a regular Zn-O bond near the interface of amorphous HfO2 on amorphous InGaZnO4, 0.4 Å into the amorphous HfO2 from interface 1, total charge 0, reaction: Zn-O + H2 → Zn-H + H-O / DFT (r2SCAN) (remark: one path at one site in one model; not checked against measurements) / energy at the top of the minimum-energy path relative to the unreacted neutral site and isolated H2: 2.22 eV
regular Al-O bond near the interface of Al2O3 on GaN(0001), 1.6 Å into the amorphous Al2O3 from interface 1, the Ga face, (0001), of GaN against Al2O3, total charge 0, reaction: among the atoms of Al-O + H2, a step that breaks Ga-O, O-Al and H-H and forms Ga-H and O-H / hybrid DFT (HSE06) (remark: one path at one site in one model; a more direct path may be much lower; not checked against measurements) / energy at the top of the minimum-energy path relative to the unreacted neutral site and isolated H2: 1.76 eV
oxygen vacancy (V_O) close to the interface between amorphous SiO2 and amorphous InGaZnO4, 0.8 Å into the amorphous InGaZnO4 from interface 1, total charge 0, reaction: among the atoms of the O vacancy + H2, a step that breaks Ga-H, In-O, In-O, In-Si and O-H and forms Ga-H, In-O, In-O and Si-H / RPBE (remark: one path at one site in one model; a more direct path may be much lower; not checked against measurements) / energy at the top of the minimum-energy path relative to the unreacted neutral site and isolated H2: 1.35 eV
regular Si-O bond near the interface of SiO2 on Si(001), 0.7 Å into the amorphous SiO2 from interface 1, total charge 0, reaction: among the atoms of Si-O + H2, a step that breaks H-H and forms Si-H and O-H / r2SCAN+rVV10 (remark: one path at one site in one model; a more direct path may be much lower; not checked against measurements) / energy at the top of the minimum-energy path relative to the unreacted neutral site and isolated H2: 2.45 eV
a regular Si-Si bond near the interface of SiO2 on Si0.5Ge0.5(001) strained to Si, 1.6 Å into the Si0.5Ge0.5 from interface 1, total charge 0, reaction: Si-Si + H2 → Si-H + H-Si / hybrid DFT (HSE06) (remark: one path at one site in one model; not checked against measurements) / energy at the top of the minimum-energy path relative to the unreacted neutral site and isolated H2: 2.49 eV / final-state energy on the reaction path, measured from the unreacted neutral site and isolated H2: 0.84 eV
an O vacancy near the interface of monoclinic HfO2(001) on amorphous SiO2, 2.5 Å into the monoclinic HfO2 from interface 1, total charge 0, reaction: among the atoms of the O vacancy + H2, a step that breaks Hf-H and forms Hf-H and Hf-H / DFT (r2SCAN) (remark: one path at one site in one model; a more direct path may be much lower; a doubtful saddle; no saddle lies above both ends; not checked against measurements) / energy at the top of the minimum-energy path relative to the unreacted neutral site and isolated H2: 0.18 eV
host Hf-O bond close to the interface of an amorphous HfO2 film on amorphous In2O3, 1.5 Å into the amorphous HfO2 from interface 2, total charge 0, reaction: among the atoms of Hf-O + H2, a step that breaks In-O, In-O, In-O, In-O, In-O, O-Hf and H-H and forms In-O, In-O, In-O, In-O, In-O, In-O, In-O, O-H and O-H / HISS (remark: one path at one site in one model; a more direct path may be much lower; an end point may not be fully relaxed; may include a change elsewhere in the stack; more than one step, with one saddle converged; not checked against measurements) / energy at the top of the minimum-energy path relative to the unreacted neutral site and isolated H2: 2.04 eV
oxygen vacancy (V_O) close to the interface between amorphous HfO2 and amorphous InGaZn4O7, 2.7 Å into the amorphous InGaZn4O7 from interface 1, total charge 0, reaction: the O vacancy + H2 → 2 H on its cations / DFT (r2SCAN) (remark: one path at one site in one model; may include a change elsewhere in the stack; a lower spin state wasn't relaxed; not checked against measurements) / energy at the top of the minimum-energy path relative to the unreacted neutral site and isolated H2: 1.82 eV
an O vacancy near the interface of amorphous Al2O3 on β-Ga2O3(-201), 6.0 Å into the β-Ga2O3 from interface 1, total charge 0, reaction: the O vacancy + H2 → 2 H on its cations / hybrid DFT (HSE06) (remark: one path at one site in one model; the H2 is bound to the site; not checked against measurements) / energy at the top of the minimum-energy path relative to the unreacted neutral site and isolated H2: 2.74 eV / final-state energy on the reaction path, measured from the unreacted neutral site and isolated H2: 0.90 eV
oxygen vacancy (V_O) close to the interface between amorphous Al2O3 and amorphous InGaZnO4, 6.4 Å into the amorphous InGaZnO4 from interface 1, total charge 0, reaction: the O vacancy + H2 → 2 H on its cations / DFT (r2SCAN) (remark: one path at one site in one model; an end point may not be fully relaxed; more than one step, with one saddle converged; not checked against measurements) / energy at the top of the minimum-energy path relative to the unreacted neutral site and isolated H2: 1.92 eV